First-principles data

With PBEsol+DMFT, we obtain for the Al_Mn defect in PbMn2O6 (P-31m) (1 out of 6) (remark: not the ground state) a largest lasting moment of a d shell in the paramagnet of 2.721 μB and a largest instantaneous moment of a d shell of 2.984 μB.
Calculations on a (110) film of Ir2CoGe4 (about 10 Å thick (on the ordered crystal's own axes), with Al for the outermost Ge) with DFT-r2SCAN yield a work function of 4.52 eV.
With DFT-r2SCAN, we obtain for the neutral V_Sn defect in Mg3CdSn2O8 (C2/m) (28-atom cell, chemical potentials of the pure elements) a formation energy of 10.51 eV.
With DFT-r2SCAN, we obtain for the Se_S defect in ordered HgS0.5Te0.5 (I-42d) (1 out of 8) a substitution energy of -0.08 eV.
With r²SCAN+SOC, we obtain for the neutral V_Sn defect in MgScPd4Sn2 (R-3m) (32-atom cell, chemical potentials of the pure elements) (remark: doubtful: it includes the strain energy of another functional's geometry) a formation energy of 2.31 eV.
Calculations on the neutral V_O defect (next to 1 Cu) in Ba2CuO4 (I4/mmm) (35-atom cell, chemical potentials of the pure elements) with DFT-PBEsol yield a formation energy of 0.56 eV.
With DFT-r2SCAN, we obtain for a neutral Pd vacancy (11-fold site) in TiPd5Si (P4/mmm) (28-atom cell) a density of states within about 0.4 eV of the Fermi level of 0.544 states/eV per atom.
With DFT-HSE06, we obtain for a (100)-oriented surface of KInTe2 (I4/mcm) (film thickness 17.1 Å) an ionization energy of 5.89 eV.
With WC, we obtain for Ga5AlN3As3 (P31m) (remark: doubtful: it includes the strain energy of another functional's geometry) a formation energy of -0.16 eV per atom.
With vdW-DF3-opt2, we obtain for the neutral V_Mo defect in TiMoAlC (P6_3mc) (32 atoms per supercell) a density of states within about 0.4 eV of the Fermi level of 0.455 states/eV per atom.
With mBEEF, we obtain for the neutral Ga_i defect in In3Ga2P4Sb (P1) (40-atom cell, chemical potentials of the pure elements) (remark: doubtful: it includes the strain energy of another functional's geometry) a formation energy of 2.73 eV.
With DFT-HSE06, we obtain for a neutral O vacancy (site 1 of 4) in Fe2P2O7 (P21/c) (44-atom cell) (remark: doubtful) a calculated widest gap near the Fermi level of 3.799 eV.